Compound, Symmetry, Functional, Result
Co3PtN, Pm-3m, GGA-PBEsol, lowest optical phonon at the zone centre (negative if imaginary) 111.1 cm⁻¹
CsGaPH, P3m1, M06, theoretical smallest direct gap 2.792 eV